Ba2Pd6BAs (space group C2/m), neutral H interstitial, 30-atom cell by r2SCAN+SOC → density of states within about 0.4 eV of the Fermi level 0.460 states/eV per atom
D022 NbPd₃, gallium replacing niobium, on 1 of 9 sublattice sites by HISS → density of states within about 0.4 eV of the Fermi level 0.317 states/eV per atom
Ti₂CGe (space group R3̄m), tungsten replacing titanium, on 1 of 14 sublattice sites by LDA → density of states within about 0.4 eV of the Fermi level 0.568 states/eV per atom
Mg₃IrGa₃Ge₂ (space group P31m), antimony replacing germanium, on 1 of 6 sublattice sites by PBEsol → density of states within about 0.4 eV of the Fermi level 0.309 states/eV per atom
Ru₂B₃ (space group P6₃/mmc), fluorine replacing boron (6-fold site), on 1 of 24 sublattice sites by PBEsol → density of states within about 0.4 eV of the Fermi level 0.319 states/eV per atom
purple plague (AuAl2) (space group Fm-3m), Hf substituting for Au, 1 in 16 by HSE06 (remark: doubtful) → density of states within about 0.4 eV of the Fermi level 0.262 states/eV per atom
ZrPd₆Au₂ (space group C2/m), neutral palladium vacancy (next to 3 Au and 9 Pd), 36-atom supercell by PBEsol → density of states within about 0.4 eV of the Fermi level 0.578 states/eV per atom
In5Bi (space group R32) by mBEEF → density of states within about 0.4 eV of the Fermi level 0.450 states/eV per atom